Simulation summary

The reaction Ta(NtBu)(NMe2)3 → Ta(NtBu)(NMe2)2* + NMe2* (Ta(NtBu)(NMe2)3 = (tert-butylimido)tris(dimethylamido)tantalum) at a full inhibitor layer of (dimethylamino)trimethylsilane (bound by SiMe3(NMe2) → SiC5H14N* + ½ H2; 1.9 per nm²), less one molecule per cell, on bare Ru(0001) (1.57 nm² cell) was studied in optB88-vdW//r²SCAN+rVV10 (remark: not checked against measurements), where its reaction energy (from the separated reactants to the adsorbed products) equals -1.80 eV.
the surface reaction CCCCHO(ads) + O(ads) → CCCCO(ads) + OH(ads) on Mo(110) was studied in r²SCAN+rVV10//rev-vdW-DF2 (remark: not checked against measurements), where its reaction energy (each species adsorbed separately) equals 1.53 eV.